## crystalline GaAlAs2 (P-4m2) with 6.8×10²⁰ cm⁻³ of S impurities at 3.12% As-site occupancy, non-SOC calculation, ordered alloy host at its undoped r2SCAN lattice constants, periodic neutral impurity array
DFT-r2SCAN results
remark: not checked against measurements
rms electron–impurity matrix element times supercell volume at momentum transfer 1.11 Å⁻¹, 0.00 eV from the band edge: 93 eV Å³

## low quartz (SiO2), Si-site Tc, charge -1, spin 2, about C2 symmetry, nucleus: O with 2 Si at 1.60 to 1.61 Å, 3.98 Å from the atom with the most spin, mean of 2 alike
r2SCAN on HSE06 geometries results
CQ(¹⁷O): -5.05 MHz
spin density integrated over the atom's Voronoi cell: 0.003 electrons

## Hf1 O4 Zr1 (P21, #4), Hf-site Ta, chemically ordered alloy
DFT-HSE06 results
nearest-neighbour distance dNN of Ta (neighbour: O), charge -4: 2.06 Å
displacement of Ta from the lattice site in charge state -4: 0.64 Å

## rhombohedral BaTiO3, Ti-site Fe
DFT-HSE06 results
remark: a further charge may be stable; this method missed its lab check
lowest stable defect charge state: -2 e

## the aqueous conversion of [Cu(C6H12NO4)(H2O)2]⁺ (distorted octahedral, doublet, ligand bound by 2 alcohol OH, 1 amine N and 1 carboxyl O, protonated at coordinated alcohol O ×2) to [Cu(C6H12NO4)(H2O)3]⁺ (octahedral, doublet, ligand bound by 1 alcohol OH, 1 amine N and 1 carboxyl O, protonated at alcohol O and coordinated alcohol O), balanced by liquid water; ligand, in any protonation state: bicinate
LC-ωPBE-D3(BJ)/SMD//B3LYP-D4 with no outer waters results
remark: not checked against measurements
change in standard Gibbs free energy at 25 °C: 23.5 kJ/mol

## wurtzite AlN (P63mc), Mn on Al's site, charge +1, spin 3/2, about Cs symmetry, nucleus: N with 1 Mn at 1.87 Å and 3 Al at 1.93 to 1.95 Å, 1.87 Å from the atom with the most spin, mean of 2 alike
DFT-HSE06 results
nitrogen-14 hyperfine interaction tensor eigenvalue closest to zero: -0.10 MHz
¹⁴N principal hyperfine coupling constant (middle by magnitude): -1.51 MHz
largest-magnitude principal value of the ¹⁴N hyperfine tensor: -8.51 MHz
core-polarization contribution to the ¹⁴N isotropic hyperfine coupling constant: 1.64 MHz

## the product complex of the gas-phase ligand exchange ZrH2F2 + SiH4 → ZrH3F + SiH3F, singlet
r2SCAN-D4//ωB97X-D3(BJ) results
remark: not checked against measurements
enthalpy relative to the separated reactants at 298 K: 76.2 kJ/mol

## otherwise H-terminated Si(110), band of the bend of SiH bonded to three Si (4 modes per cell) at the reacting site after the step H2O(g) → OH* + H* (at two bonded surface atoms (bare Si and bare Si)), 1.3 nm² supercell
DFT-PBEsol results
remark: the product may have lower forms
intensity-weighted band centre (harmonic): 599 cm^-1

## monoclinic ZrO2, O-site As, oxygen site having 3 zirconium neighbours, mean distance 2.09 Å, excess of spin-up over spin-down worth 0 μB at charge +5 and 1 μB at charge +4, charge +4 relaxed to a metastable form
DD-r2SCAN results
remark: it has rearranged away from the named sites; one charge is never the lowest (negative U); from an extrapolated curve; such barriers missed their lab check, and real ones can be far lower
height of the crossing point above the initial-state minimum in the configuration coordinate diagram, electron capture at q = +5: 1.05 eV

## baddeleyite-type HfO2, complex of Hf-site Sc and an O vacancy, charge +1, on the O site with 3 Hf at 2.04 to 2.14 Å, atom: Sc with 6 O at 2.05 to 2.24 Å, part of the defect
PBEsol ΔSCF on r2SCAN geometries results
remark: such values missed their lab check, which had only other elements
Sc 2p BE shift referenced to the scandium-on-hafnium defect with charge -1: 0.51 eV

## Al2O3/SiO2 on a (001)-oriented silicon substrate, Si atom (bonded to 3 Si at 2.40 to 2.46 Å; 0.0 Å from the defect's centre; 0.2 Å into the Si from the Si/SiO2 interface at the channel's upper face) at a Si dangling bond (backed by three Si) (charge -1; 0.2 Å into the Si from the Si/SiO2 interface at the channel's upper face) in a stack
DFT-HSE06 results
remark: one small model of the interface
ground-state IAO charge of Si: -0.32 e

## Mo3 Si1 (Pm-3n, #223), freestanding 1.41 nm thick membrane with (100) surface orientation, made, transport at 300 K along the in-plane <100> axis of higher resistivity, slab of 11 atomic layers ending in Mo/Si planes on both sides
PBEsol on rescaled r2SCAN geometries results
remark: not checked against measurements
ballistic conductance per unit width for a Fermi level shift of -0.2 eV: 11.1 G₀/nm
ballistic conductance per unit width for a Fermi level shift of -0.1 eV: 12.6 G₀/nm
ballistic conductance per unit width for a Fermi level shift of +0.1 eV: 13.0 G₀/nm
ballistic conductance per unit width for a Fermi level shift of +0.2 eV: 12.9 G₀/nm

## HfO2/SiO2 gate stack on Si0.75Ge0.25(001) biaxially strained to Si, Si dangling bond (backed by two Ge and one O) with Al in place of the Si (charge 0; 0.7 Å into the Si0.75Ge0.25 from the Si0.75Ge0.25/SiO2 interface at the channel's lower face; nearest its centre are Al at 0.0 Å, O at 1.7 Å and Ge at 2.4 Å) in a stack
PBEsol on HSE06 geometries results
remark: atoms' shifts narrowly missed their lab check; one small model of the interface; the alloy is an ordered stand-in
initial-state contribution to the defect-induced Ge 2p binding-energy shift of an atom 4.0 Å from the defect's center: -0.01 eV
defect-induced ΔEB(Si 2p) (initial state, averaged over 2 atoms 4.0 Å from the defect center): -0.03 eV
initial-state Si 2p core-level shift (CLS) in binding energy due to the defect for a single atom at 4.1 Å from its centre (lower in value of 2 inequivalent sites there): -0.04 eV
defect-induced ΔEB(Si 2p) (initial state, one atom 4.1 Å from the defect center, higher of 2 distinct values there): 0.02 eV
initial-state contribution to the defect-induced Si 2p binding-energy shift of an atom 4.2 Å from the defect's center: -0.04 eV
initial-state contribution to the defect-induced O 1s binding-energy shift of an atom 4.2 Å from the defect's center: -0.05 eV

## Cu adatom on Pt(100)
transition-state theory on RPBE with r2SCAN+rVV10's prefactor results
remark: the same calculation in r2SCAN+rVV10 missed its lab check on barriers; the prefactor is assumed, and may be tenfold off
per-path rate constant for adatom exchange with a surface atom at 25 °C: 32 s⁻¹
per-path rate constant for adatom exchange with a surface atom at 100 °C: 5400 s⁻¹
per-path rate constant for adatom exchange with a surface atom at 250 °C: 1.9e+06 s⁻¹
per-path rate constant for adatom exchange with a surface atom at 400 °C: 4.8e+07 s⁻¹

## CH3OH* → CH2OH* + H* on Rh(111) precovered with 11.9 F/nm², 1.01 nm² surface supercell
r2SCAN+rVV10//rev-vdW-DF2 results
remark: the same calculation in rev-vdW-DF2 missed its lab check on clean surfaces' barriers; the barrier may be too high, as the path starts above the reactants' lowest state; only an estimate, as no saddle converged; the slab's lower magnetic state isn't used; it binds differently on the clean surface
difference in gas-referenced transition-state energy between the covered and clean surfaces (covered − clean): -0.03 eV

## amorphous In-Ga-O with In:Ga = 1:5, Ga atom (bonded to 5 O at 1.87 to 2.18 Å), defect-free, melt-quenched sample 4
DFT-r2SCAN results
remark: such values missed their lab check; a learned potential made the glass
nuclear quadrupole coupling constant C_Q of ⁷¹Ga: -18.3 MHz
electric field gradient asymmetry parameter: 0.48